PET-MAD-S 1.6 (machine-learned potential) predicts that the (11-20) surface plane of BaSrF₂I₂ (R-3m) (t_film = 8.5 Å) has a surface energy of 0.10 J/m².
DFT (PBE) predicts that the (10-11) surface plane of corundum-type In₂O₃ (R-3c) (t_film = 9.2 Å) has a surface energy of 1.32 J/m².
DFT (r2SCAN) gives the (100) surface of In3P2As (I4/mmm) (3.9 Å film) a surface energy of 0.50 J/m².
MACE-MPA-0 (machine-learned potential) gives the (100) surface plane of SrCu₂O₃ (Pmmn) (t_film = 9.9 Å) (remark: doubtful) a surface energy of 0.72 J/m².
DFT (r2SCAN) gives the (111) surface plane of YPb₃ (Pm-3m) (t_film = 11.3 Å) a surface energy of 0.42 J/m².
Experiment gives Si (Fd-3m) a surface energy of 1.24 J/m². PET-OMat-S (machine-learned potential) predicts that the (001) surface plane of β-tin Si (I4₁/amd) (t_film = 4.0 Å) has a surface energy of 0.77 J/m².
PW91 gives the (11-20) surface plane of CaCd₂As₂ (P-3m1) (t_film = 8.9 Å) (remark: doubtful: it includes the strain energy of another functional's geometry) a surface energy of 0.60 J/m².
DFT-LDA predicts that the (010) surface plane of ordered Ta₀.₅Nb₀.₅N (Imm2) (t_film = 4.3 Å) has a surface energy of 3.97 J/m².
PBE+D3 gives the (11-20) surface of PbSiC2 (R3m) (8.5 Å film) (remark: doubtful: it includes the strain energy of another functional's geometry) a surface energy of 1.36 J/m².
DFT (r2SCAN) gives the (010) surface plane of Pd₄Ni₂Si₃ (Amm2) (t_film = 15.9 Å) a surface energy of 1.98 J/m².
DFT (PBEsol) gives the (11-20) surface plane of ZnSiSb₂ (R3m) (t_film = 10.7 Å) (remark: doubtful: it includes the strain energy of another functional's geometry) a surface energy of 0.52 J/m².
Measurements on Al (Fm-3m) find a mean surface energy of 1.08 J/m² (solid at melting point). DFT (PBE) gives the (0001) surface of hcp Al (P63/mmc) (9.4 Å film) a surface energy of 0.82 J/m².
DFT (PBE) predicts that the (100) surface plane of Na₂Au₃ (Immm) (t_film = 9.5 Å) has a surface energy of 0.53 J/m².
PBE+D3 gives the (0001) surface plane of ilmenite-type CdSnO₃ (t_film = 10.0 Å) (remark: doubtful: it includes the strain energy of another functional's geometry) a surface energy of 0.88 J/m².
PET-MAD-S 1.6 (machine-learned potential) gives the (010) surface of HfZrTiN3 (Imm2) (6.7 Å film) a surface energy of 1.42 J/m².
vdW-DF2 gives the (001) surface plane of CoNiSi₂ (P2₁) (t_film = 8.9 Å) (remark: doubtful: it includes the strain energy of another functional's geometry) a surface energy of 0.66 J/m².
PBE+rVV10L gives the (010) surface of α-SnS (Pnma) (4.0 Å film) (remark: doubtful: it includes the strain energy of another functional's geometry) a surface energy of 0.38 J/m².
SevenNet-l3i5+D3(BJ) (machine-learned potential) gives the (11-20) surface plane of ordered Cd₀.₂₅Zn₀.₇₅O (P3m1) (t_film = 5.0 Å) a surface energy of 1.04 J/m².
revPBE gives the (001) surface plane of YNbO₄ (P2/c) (t_film = 13.1 Å) (remark: doubtful: it includes the strain energy of another functional's geometry) a surface energy of 0.55 J/m².
WC gives the (100) surface plane of TiNbO₄ (I-4m2) (t_film = 7.8 Å) (remark: doubtful: it includes the strain energy of another functional's geometry) a surface energy of 0.65 J/m².
DFT (PBE) predicts that the (010) surface plane of ordered In₀.₅Al₀.₅Sb (Cm) (t_film = 11.5 Å) has a surface energy of 0.25 J/m².
DFT (PBEsol) predicts that the (100) surface of Ga3As2Sb (Imm2) (4.1 Å film) has a surface energy of 0.51 J/m².
PET-OMAD-S (machine-learned potential) gives the (001) surface of Sc2InN3 (Immm) (14.4 Å film) a surface energy of 2.72 J/m².
PET-OMat-S (machine-learned potential) predicts that the (110) surface plane of RhNiAl₂ (P4/mmm) (t_film = 6.3 Å) has a surface energy of 1.57 J/m².